Crystal & Symmetry & Theory & Computed Eg^dir [eV] \\
\hline
Ga2Si3Se2 & P-3m1 & HSE06 hybrid DFT & 1.57 \\